{"formula": "hexagonal La2O3", "sg": "P-3m1", "case": "Zr on La's site next to a vacancy of O, charge +2, spin 1/2, on the O site with 4 La at a mean 2.39 Å, about C3v symmetry, nucleus: O with 6 La at 2.63 to 2.80 Å, 2.63 Å from the atom with the most spin, mean of 3 alike", "xc": "r2SCAN on HSE06 geometries", "quadrupolar coupling constant χ of oxygen-17 [MHz]": 0.45, "Voronoi spin population of the atom [electrons]": 0.034}
{"formula": "gas-phase abstraction pathway from Ta(CH3O)5 + O to Ta(CH3O)4(HCHO) + OH", "xc": "transition-state theory with Eckart tunneling on r2SCAN-D4//ωB97X-D3(BJ)", "remark": "not checked against measurements; overstated, as the saddle lies below the reactants", "common logarithm of the high-pressure limiting rate coefficient in cm³ molecule⁻¹ s⁻¹ at 100 °C": -9.2, "common logarithm of the high-pressure limiting rate coefficient in cm³ molecule⁻¹ s⁻¹ at 200 °C": -9.2, "common logarithm of the high-pressure limiting rate coefficient in cm³ molecule⁻¹ s⁻¹ at 300 °C": -9.2, "common logarithm of the high-pressure limiting rate coefficient in cm³ molecule⁻¹ s⁻¹ at 400 °C": -9.1}
{"formula": "amorphous 5:1:3 indium-gallium-zinc oxide", "case": "In atom (bonded to 6 O at 2.12 to 2.36 Å), defect-free, quenched sample 5", "xc": "HSE06 on r2SCAN geometries", "remark": "such values missed their lab check, which had only other elements; a learned potential made the glass", "¹¹⁵In quadrupolar coupling constant C_Q [MHz]": 120}
{"formula": "cubic indium oxide", "case": "silver substitutional on indium, charge +1, spin 1/2, on the In site with 6 O at a mean 2.18 Å, about Ci symmetry, nucleus: In with 6 O at 2.13 to 2.28 Å, 3.37 Å from the atom with the most spin, mean of 2 alike", "xc": "r2SCAN on HSE06 geometries", "remark": "the isotropic part lacks core polarization", "A_iso(¹¹⁵In) [MHz]": -60.0, "¹¹⁵In dipolar hyperfine coupling T (A∥ = A_iso + 2T) [MHz]": -0.69}
{"formula": "Fe2 cluster adsorbed on clean MgO(100)", "case": "lowest form found, unreacted with the surface", "xc": "rev-vdW-DF2", "remark": "the same calculation in r2SCAN+rVV10 missed its lab check", "E_b = [n E_adatom/slab − E_cluster/slab − (n − 1) E_slab]/n [eV]": 0.72, "energy required to detach a single atom from the cluster onto the bare surface as an isolated adatom [eV]": 1.44, "per-atom energy with the bulk metal as zero [eV]": 2.87, "E_b = (E_slab + n E_atom − E_cluster/slab)/n [eV]": 2.16}
{"formula": "amorphous Hf0.5Zr0.5O2 on amorphous SiO2", "case": "Si atom (bonded to 4 O at 1.59 to 1.71 Å; 2.1 Å from the defect's centre; 1.7 Å into the amorphous SiO2 from the interface) at an O vacancy (charge +2; 0.3 Å into the amorphous Hf0.5Zr0.5O2 from the interface) in a stack", "xc": "HSE06 ΔSCF", "remark": "atoms' shifts narrowly missed their lab check; one small model of the interface; includes a wider rearrangement of the stack; atoms move off their sites; the frozen core made Si's shifts 12% too large in test molecules", "defect-induced shift in the Si 2p binding energy of the same atom [eV]": 1.87}
{"formula": "CH3C(O)2CHC(CH3)O on Rh(100)", "xc": "r2SCAN+rVV10//rev-vdW-DF2", "remark": "the same calculation in rev-vdW-DF2 missed its lab check", "formation energy taking CH4(g), H2O(g) and H2(g) as reference states [eV]": 4.76}
{"formula": "0.25 ML O(hcp)/Ru(0001)-(2×2)", "case": "surface Ru atom (bonded to 9 Ru, and to 2 C and Co of the adsorbate; 1.0 Å below the adsorbate-free surface's top heavy atom) beside reacted dicobalt hexacarbonyl tert-butylacetylene (split into C12H9Co2O6 (on O and Ru) and H (on Ru)), coverage 0.57 per nm²", "xc": "PBEsol ΔSCF on r2SCAN+rVV10 geometries", "remark": "its lab check passed, but had no case like this; other products may be lower", "E_B(Ru 3d5/2) (E_F = 0, calibrated to one experimental line) [eV]": 279.99, "Ru 3d5/2 chemical shift referenced to the substrate's own Ru 3d5/2 line [eV]": 0.00}
{"formula": "β-Ga2O3", "sg": "C2/m", "case": "Au on Ga's site, on the Ga site with 6 O neighbours at a mean 2.00 Å, net spin 1 μB at charge +1 and 0 μB at charge 0", "xc": "DD-r2SCAN", "mass-weighted structural difference ΔQ = (Σ m_i ΔR_i²)^½ between charge states +1 and 0 [amu^½ Å]": 2.42, "largest atom displacement on changing charge state, +1/0 [angstrom]": 0.31}
{"formula": "β-Si3N4(0001) with 6.0 NH2 and 6.0 NH per nm²", "case": "reaction N-H* + BF3 → N-BF2* + HF (first ligand exchange), 1.50 nm² cell", "xc": "HSE06-D3(BJ)//r2SCAN+rVV10 with a CCSD(T) cluster correction", "remark": "r2SCAN+rVV10 missed its lab check on barriers; a lower path may exist", "energy barrier relative to the adsorbed reactants [eV]": 1.81, "energy of the activated complex with the isolated reactants taken as zero [eV]": 0.42, "E_a,rev (from adsorbed products) [eV]": 0.57}
{"formula": "the second intermediate in the aqueous cleavage of the Si-C bond of SiH-CH2 at a corner of the cage Si4(CH2)6, whose other corners bear H (a cluster model of SiC) by acid hydrolysis with H3O⁺", "case": "3 further explicit waters, etchant at 1 mol/L, dissociative path; at this point: with the bond broken and nothing in its place", "xc": "ωB97M-V/SMD//B3LYP-D4", "WBI of the Si–C bond to the leaving group": 0.15, "IAO charge on the central Si atom [e]": 1.37, "leaving-carbon IAO charge [e]": -0.87}
{"formula": "product complex for the gas-phase ligand-exchange reaction InF3 + SiCl(CH3)3 → InClF2 + SiF(CH3)3", "case": "singlet", "xc": "ωB97X-D3(BJ)", "d(In–F) for the bond broken by the reaction [angstrom]": 2.23, "Mayer bond index of the In-F bond that the reaction cleaves": 0.23, "d(Si–Cl) for the bond broken by the reaction [angstrom]": 5.17, "Mayer bond index of the Si-Cl bond that the reaction cleaves": 0.00, "r_In–Cl (bond formed during the reaction) [angstrom]": 2.28, "Mayer bond order of the In–Cl bond formed in the reaction": 1.04}
{"formula": "Mo(110) + 0.5 ML O (3-fold hollow, 2×1)", "case": "one impact of a neutral 25 eV Xe atom, incident along the normal, on a line that passes 0.97 Å from Mo 0.1 Å below the top and 1.70 Å from Mo at the top, slab at 0 K", "xc": "RPBE molecular dynamics", "remark": "not checked against measurements; one trajectory, not a mean", "max. Xe depth relative to the highest host atom (positive below, negative above) [angstrom]": -1.00, "maximum energy imparted to any substrate atom [eV]": 9.48}
{"formula": "monoclinic HfO2", "sg": "P21/c", "case": "Sn on Hf's site next to Sn on Hf's site, charge -1, spin 1/2, about C1 symmetry, nucleus: Hf with 7 O at 2.06 to 2.24 Å, 4.0 Å from the atom with the most spin", "xc": "r2SCAN on HSE06 geometries", "remark": "this charge is never the stable one", "Voronoi spin population of the atom [electrons]": 0.009}
{"formula": "1.56 at.% V-substituted Ge (Fd-3m, impurity density 6.8×10²⁰ cm⁻³)", "case": "periodic array of neutral dopants, at the undoped r2SCAN lattice, no spin-orbit coupling, conduction band edge taken at L", "xc": "r2SCAN", "remark": "the same calculation in HSE06 missed its lab check; the band edge that is followed isn't the host's outermost in this method", "theoretical change in the gap between the host-like VBM and CBM on doping [eV]": 0.195}
{"formula": "wurtzite gallium nitride", "case": "magnesium substitutional on gallium next to a manganese substitutional on gallium, charge -1, spin 2, about Cs symmetry, nucleus: Mn with 4 N at 1.89 to 2.02 Å, part of the defect and with the most spin", "xc": "DD-PBE0 on HSE06 geometries", "remark": "not checked against measurements", "C_Q(⁵⁵Mn) [MHz]": 55.7}
{"formula": "amorphous 2:1:1 indium-gallium-zinc oxide", "case": "O atom (neighbours Ga at 1.87 Å (which has 4 O), In at 2.14 Å (6 O), In at 2.24 Å (5 O), In at 2.32 Å (4 O); 2.65 Å from the defect) at an O vacancy with one H 2.9 Å away (charge -1; as H on metal; the missing O was bonded to 2 In, 1 Ga and 1 Zn; the metals nearest to the vacant site are Ga at 1.6 Å, In at 1.9 Å, Zn at 2.3 Å, In at 2.3 Å and Zn at 3.0 Å)", "xc": "r2SCAN ΔSCF", "remark": "not checked against measurements; a learned potential made the glass; it may ionize in a larger cell; metals trap two of the electrons, and in HSE06 such forms are almost never as stable as charge +1; without the cell's charged background, about 0.2 eV higher per unit of positive charge", "E_B(O 1s) − ⟨E_B(O 1s, defect-free film)⟩ [eV]": -0.33}
{"formula": "H2O* dissociation to OH* and H* on the Ir(111) surface at a Cp precoverage of 1.9 nm⁻²", "case": "1.61 nm² cell", "xc": "r2SCAN+rVV10//rev-vdW-DF2", "remark": "the same calculation in rev-vdW-DF2 missed its lab check on clean surfaces' barriers; the layer has a lower arrangement that the search missed; counts from the reactant's rearranged layer; the top may be too high, as its layer is in a higher form than the reactant's", "reverse barrier height, E_b,rev, from products at infinite separation on the surface [eV]": 0.88, "transition-state level on the energy profile, with the gas-phase reactant as zero [eV]": 0.25}
{"formula": "near-interface oxygen vacancy in the a-Al2O3/ZnO(11-20) stack", "case": "2.1 Å into the amorphous Al2O3 from interface 1, at a site bonded to 3 Al, Fermi level at the VBM of ZnO, against O2 molecules", "xc": "HSE06", "remark": "one site in one model; a charge may be bound only by the small cell; not checked against measurements", "E_form(q = +1) [eV]": 3.00}
{"formula": "one Si atom on free-standing pristine graphene", "xc": "transition-state theory on HSE06-D3(BJ) on r2SCAN+rVV10 geometries", "remark": "not checked against measurements; bonds of the sheet break open; the atom probably desorbs more easily than it passes; assumes that the spin changes freely; rough, by a factor of ten or more; no tunnelling", "log₁₀ of the rate in s⁻¹ of crossing the membrane's permeation barrier from the landing site (T = 25 °C)": -106.9, "log₁₀ of the rate in s⁻¹ of crossing the membrane's permeation barrier from the landing site (T = 400 °C)": -40.9}
{"formula": "amorphous GaZnO_x (Ga/Zn = 1/5)", "case": "O atom (bonded to 4 Zn; 3.52 Å from the defect) at an O vacancy holding one H (charge -1; as H on metal; the missing O was bonded to 4 Zn; nearest metals Zn at 1.6 Å, Zn at 1.8 Å, Zn at 1.8 Å, Zn at 2.5 Å and Zn at 3.4 Å)", "xc": "r2SCAN", "remark": "such values missed their lab check; a learned potential made the glass; metals trap two of the electrons, and in HSE06 such forms are almost never as stable as charge +1", "¹⁷O quadrupole coupling constant (C_Q) [MHz]": 2.45, "asymmetry η_Q of the quadrupole coupling tensor": 0.70}
{"formula": "fully NH-covered TiN(111), with NH on the N sites that continue the bulk lattice", "case": "Si atom (in Cl3Si; bonded to 3 Cl, and to N of the surface) of the adsorbed product of the step N-H* + SiCl4 → N-SiCl3* + HCl, coverage 1.08 per nm²", "xc": "PBEsol ΔSCF on r2SCAN+rVV10 geometries", "remark": "not checked against measurements; an idealized termination; the product may have lower forms", "E_B(Si 2p3/2) + Φ(adsorbate-free surface) − E_B(Si 2p3/2 of Si bonded to 4 Cl in gas-phase SiCl4) [eV]": -4.76}
{"formula": "Si3H8(ads) → SiH3SiH2SiH2(ads) + H(ads) over O-precovered (12.3 per nm²) Ru/Si-terminated RuSi(110) of the CsCl type", "case": "0.97 nm² cell", "xc": "r2SCAN+rVV10//rev-vdW-DF2", "remark": "the same calculation in rev-vdW-DF2 missed its lab check on clean surfaces' barriers; the layer has a lower arrangement that the search missed; the surface itself rearranges; counts from the reactant's rearranged layer; the search may have missed a lower arrangement of the layer; may include a further rebuilding of the surface; the clean surface was searched harder than the layer; it binds differently on the clean surface", "coverage-induced shift of the transition-state energy from its clean-surface value, both relative to the gas phase [eV]": 3.55}
{"formula": "the aqueous oxidation of the Si-H bond of SiH(GeH3)2-H (a cluster model of SiGe) by peracetic acid with HF", "case": "3 further explicit waters, etchant at 1 mol/L, its parts already together, one-step oxidation", "xc": "ωB97M-V/SMD//B3LYP-D4", "remark": "this method missed its lab check", "ΔG‡ at 25 °C (maximum rise in G from the reactants or any prior minimum) [kJ mol⁻¹]": 142.2, "log10 of the pseudo-first-order Eyring rate constant per bond in s⁻¹ at 25 °C and 1 mol/L preassociated etchant": -12.1}